First-principles data

When the Se_{O} defect (next to 2 Ge and 1 Sn) in ordered Sn0.5Ge0.5O2 (No. 65) (1 in 16) is calculated with GGA-PBEsol, the substitution energy E_sub is 4.80 eV.

We ran PBEsol+DMFT on Co substituting for Si in chalcopyrite MgSiAs2 (I-42d) (1 in 10) and found that its largest screened d-shell local moment in the paramagnetic phase is 0.920 μB and its largest unscreened (instantaneous) d-shell local moment is 1.657 μB.

We ran HSE06+D3(BJ) on Pt3S3TeSe2 (No. 8) and found that its DOS near EF (about ±0.4 eV) is 0.140 states/eV per atom and its formation energy referenced to the Cm phases of PtSSe and PtSTe is -4.059 meV atom⁻¹.

We ran PET-MAD-S 1.6 (machine-learned potential) on the Zn_{Ga} defect in GaBAs2 (No. 156) (1 in 9) and found that its substitution energy E_sub is 0.47 eV.

We ran GGA-PBEsol on the (100) surface of Co4Rh2Ir (No. 12) (4.2 Å film) and found that its mean distance to the closest neighbouring atom is 2.416 angstrom, its slab thickness d between the centres of the outermost atoms is 3.259 angstrom and its min. internuclear distance is 2.366 angstrom.

We ran rSCAN on the (110) surface of potassium hydrosulfide (KHS) (No. 26) (4.1 Å film) and found that its ionization potential (IP) is 4.52 eV.

When the (110) surface of ordered Cd0.5Zn0.5Te (No. 26) (3.8 Å film) is calculated with HSE06, the computed band gap is 2.75 eV.

When an atomically thin sheet of Pt3SeS5 (No. 8) (2 layers) is calculated with HSE06+D3 (remark: doubtful), the electron affinity is 4.22 eV.

When the (110) surface of L21 InPt2Sc (11.5 Å film) is calculated with r²SCAN, the γ_surf is 1.16 J m-2.

When the neutral V_{Ba} defect in Ag4Pd2Ba (No. 139) (28-atom cell) is calculated with HSE06, the DOS near EF (about ±0.4 eV) is 0.274 states/eV per atom.

We ran GGA-PBEsol on the (110) surface of cotunnite (PbCl2) (Pnma) (7.2 Å film) and found that its computed band gap is 3.31 eV. In experiments on bulk PbCl2 (orthorhombic, Pnma), the band gap is 4.86 eV (5 K, from n=1 and n=2 excitons, assumed hydrogenic, exciton series).

When the neutral V_{Cu} defect (6-fold site) in GaCu4P10 (No. 160) (30-atom cell) is calculated with r²SCAN, the DOS near EF (about ±0.4 eV) is 0.368 states/eV per atom.

We ran r2SCAN+D3(BJ)-ATM on the (110) surface of Hf3Lu4O12 (No. 2) (7.8 Å film) and found that its ionization potential (IP) is 6.20 eV.

When the Sb_{Sn} defect in SnMnAg2S4 (No. 82) (1 in 4) is calculated with r2SCAN+rVV10, the net spin magnetisation per cell is 0.946 μB and the largest local magnetic moment (spin contribution) is 4.291 μB.

When the Bi_{Mg} defect (site 2 of 2) in ZnMg2S3 (No. 9) (1 in 12) is calculated with r²SCAN (remark: doubtful), the computed largest gap near EF is 1.217 eV.

We ran r²SCAN on the Hf_{Ta} defect in TaTi2Si6 (No. 21) (1 in 4) and found that its substitution energy E_sub is 0.37 eV.

We ran r²SCAN on the (100) surface of MgMnP (P4/nmm) (5.6 Å film) and found that its workfunction is 4.23 eV.

We ran HSE06 on the (100) surface of CaBa8 (No. 139) (6.4 Å film) and found that its computed band gap is 0.00 eV.

We ran r²SCAN on the Zn_{Al} defect (next to 2 Al, 4 B and 8 Fe) in Al3Fe4B2 (No. 123) (1 in 12) and found that its a-axis lattice constant is 8.011 angstrom, its c-axis length is 2.770 angstrom, its avg. dopant–NN distance (14 neighbors) is 2.448 angstrom and its change in cell volume per atom is -0.030 %.

When PbHf3 (No. 221) is calculated with GGA-PBEsol, the VRH Poisson's ratio is 0.330, the vL (polycrystal) is 3.461 km/s, the isotropic aggregate VS is 1.745 km/s and the elastic-constant Debye temperature TD is 209.4 K.

We ran LDA on AgAu5Sb (No. 123) and found that its DOS near EF (about ±0.4 eV) is 0.392 states/eV per atom.

We ran optB86b-vdW on the neutral V_{Sb} defect in Ga4PAs2Sb (No. 6) (32-atom cell) and found that its computed E_gap (HOMO-LUMO) is 0.000 eV.

When ordered Si0.125Ge0.875 (No. 8) is calculated with GGA-PBEsol, the average volume per atom is 22.3 Å^3/atom.

When MoTa4S10 (No. 160) is calculated with rVV10, the E_f is -1.11 eV per atom.